DFT results

HfF₄(100) with an extra HfF₄ formula unit, reaction HfH* + F* + SiH4(g) → HfH2* + SiH3F(g) at the added Hf atom (originally bonded to 6 F), 1.52 nm² cell; RPBE//r2SCAN+rVV10 (remark: not checked against measurements); ligand-uptake reaction energy: 0.87 eV
β-ZrF4(-111), ligand transfer F* + Ga(NMe2)3 → NMe2* + GaF(NMe2)2, which hands NMe2 to a top Zr atom (originally bonded to 6 F), 1.80 nm² cell; RPBE//r2SCAN+rVV10 (remark: not checked against measurements); ΔE of the deepest bound state found vs. the separated reactants: 0.09 eV; reaction energy from the most strongly bound state found to the separated products: 0.12 eV